First-principles data

We ran HSE06 on TiIr2 in C2/m and found that its electronic DOS in a window of about ±0.4 eV centered on the Fermi energy is 0.363 states/eV per atom.
We ran AM05 on Zr3Au2In in P4/mmm (remark: doubtful: it includes the strain energy of another functional's geometry) and found that its heat of formation is -0.48 eV atom⁻¹.